Computed values

According to PBEsol, orthorhombic TiMo$_2$C$_2$ in Cmc2$_1$, no. 36 has a mass per unit volume of 7.72 g cm⁻³ and a DOS(E$_F$) of 0.39 per eV per atom.
According to r2SCAN+rVV10, rhombohedral ScSiTe$_3$ in R-3, no. 148 has a mass per unit volume of 4.94 g cm⁻³, a formation energy with respect to competing phases of -47 meV per atom and an energy of cohesion of 4.09 eV per atom.
At the r2SCAN level, tetragonal KFe(CN$_2$)$_2$ in I-42d, no. 122 shows a mass per unit volume of 1.88 g cm⁻³, a formation energy with respect to competing phases of 54 meV per atom and an energy of cohesion of 5.16 eV per atom.
According to r2SCAN+U, cubic Fr$_2$LiCeF$_6$ in Fm-3m, no. 225 has a mass per unit volume of 6.30 g cm⁻³ and a formation energy with respect to competing phases of 42 meV per atom.